Compound; Symmetry; System; Functional; Remark; Result
BaTiS2O; P4/mmm; -; MACE-MPA-0 (machine-learned potential); -; cell volume per atom 19.6 A^3/atom
WGeSi (0 0 1); Cmcm; slab thickness = 9.3 Å; PBE; -; calculated bandgap energy 0.00 eV
In3TeSeS; Cm; -; PET-MAD-S 1.6+D3(BJ) (machine-learned potential); -; cell volume per atom 30.6 A^3/atom
Si2CGe (11-20); P3m1; slab thickness = 8.5 Å; PBEsol; doubtful; DOS within ~0.2 eV of EF 0.188 states/eV per atom
WMoSe2S2; P-6m2; neutral W on the Se site (WSe), 24-atom supercell, elemental reference states; rev-vdW-DF2; -; formation enthalpy 5.68 eV
Ti2GeO6; C2; -; SevenNet-0 (machine-learned potential); -; E_f -2.59 eV atom⁻¹
MgZnO2 (11-20); R3m; slab thickness = 8.2 Å; PBE; -; "mean nearest-neighbour distance 1.937 angstrom; film thickness measured between the outermost atomic centers 6.552 angstrom; shortest interatomic distance 1.867 angstrom"
BiSb3Te6; Cm; (010) surface, 6.4 Å film; PBEsol; -; "mean nearest-neighbour distance 2.847 angstrom; film thickness measured between the outermost atomic centers 4.471 angstrom; shortest interatomic distance 2.772 angstrom"
Nb2AsP (0 1 0); Imm2; slab thickness = 6.9 Å; optB88-vdW; -; DOS within ~0.2 eV of EF 0.608 states/eV per atom
Cs2Mg2BrCl2I3; Pm; -; MACE-MPA-0 (machine-learned potential); -; "frequency of the highest optical mode at Γ in the computed cell 329.2 cm^-1; mixing energy relative to Cs2Mg2Br3I3 and Cs2Mg2Cl3I3 in the Pm structure -1.845 meV atom⁻¹"
HfZrPtS6; -; neutral S-on-Pt antisite in a sheet, 36-atom cell; vdW-DF2; doubtful; CBM depth below vacuum 5.10 eV
InAlSe3; R32; -; PET-OMat-S+D3(BJ) (machine-learned potential); -; E_f -0.61 eV atom⁻¹
Cs3K; Fm-3m; -; SCAN; -; DOS within ~0.4 eV of EF 1.031 states/eV per atom
pyrite iridium oxide; -; substitutional P on the O site (PO), 12.5% P doping; PBEsol; doubtful; DOS within ~0.4 eV of EF 0.462 states/eV per atom
AlInSe2; P1; -; rVV10; doubtful: the cell and its end members may not have kept one structure; mixing energy relative to InSe and AlSe in the C2/m structure -8.858 meV atom⁻¹
CoAs; Pnma; (001) surface, 11.7 Å film; MACE-MPA-0 (machine-learned potential); -; surface energy 1.11 J/m2
bcc indium; -; -; LDA; -; "DOS within ~0.2 eV of EF 0.471 states/eV per atom; mean magnitude of the group velocity on the Fermi surface 14.40 10⁵ m/s"
phosphorus; Cmce; -; PBE+D4; -; DOS within ~0.4 eV of EF 0.074 states/eV per atom
tetragonal zirconium oxysulfide (1 0 1); -; slab thickness = 9.3 Å; PBE0; -; valence band maximum below the vacuum level 6.40 eV
BiSbTe3; R-3m; sheet, 1 layer; LDA; -; CBM depth below vacuum 4.48 eV
D023-ZrGa3; I4/mmm; (100) surface, 4.0 Å film; WC; -; E_vac − EF 3.77 eV
CdSnSb2; R3m; -; PBE; -; "DOS within ~0.2 eV of EF 0.239 states/eV per atom; mean magnitude of the group velocity on the Fermi surface 4.314 10⁵ m/s"
HgZn3S2Te2; P3m1; -; PBEsol; -; calculated HOMO-LUMO energy gap ΔEHL 0.000 eV
AlGa3AsP3; R3m; neutral Ga-site vacancy (VGa), 32-atom supercell, elemental reference states; PBEsol; -; formation enthalpy 4.18 eV